Si(100) (2×1) surface with two H per dimer, one on each dimer atom, reaction Si-H* + HfBr4 → Si-HfBr3* + HBr (ligand exchange on a hydrogen-ended surface), 1.18 nm² cell by transition-state theory on RPBE//r2SCAN+rVV10 (remark: not checked against measurements; the products lie above the transition state) -> log10 of the gas-surface reaction rate in s⁻¹ per free site at a reactant gas pressure of 1 Torr and 100 °C -31.0, log10 of the gas-surface reaction rate in s⁻¹ per free site at a reactant gas pressure of 1 Torr and 200 °C -24.1, log10 of the gas-surface reaction rate in s⁻¹ per free site at a reactant gas pressure of 1 Torr and 300 °C -19.7, log10 of the gas-surface reaction rate in s⁻¹ per free site at a reactant gas pressure of 1 Torr and 400 °C -16.5